DFT results

DD-PBE0 gives one added water molecule (whole or as two hydroxyls) in amorphous In-Zn oxide (In:Zn = 1:2) (at a site beside a void where it rests at charge 0 as two hydroxyls, with O bonded to Zn at 2.02 Å, In at 2.15 Å, In at 2.26 Å, and O bonded to Zn at 2.01 Å, Zn at 2.04 Å, In at 2.16 Å) (remark: a learned potential made the glass; not checked against measurements, and a related check on crystals missed; one site in one model) an E(2 OH) − E(intact molecule) of -0.67 eV.